compound  symmetry  method  calculated band-gap energy [eV]
NaInSeS  R3m, no. 160  DFT-HSE06  2.09
CoMoO3(SeO3)·H2O  No. 2  r2SCAN+U  2.69
K$_{3}$Cu$_{3}$P$_{2}$  R-3m, no. 166  DFT-HSE06  2.09
Na$_{6}$Cu$_{3}$Ti$_{2}$GeO$_{12}$  C2/m, no. 12  r2SCANh  2.53